Simulation summary

According to our DFT code (LDA, charged gate), H|Ge1Si1|H at +0.02% strain with 8.5×10¹² holes per cm² has a ΔE_g (Stark) of 11 meV. At the Quantum ESPRESSO (PBE, charged gate) level, H|Si4|CH3 at +1% strain with 24.5×10¹² holes per cm² shows a ΔE_g (Stark) of -46 meV.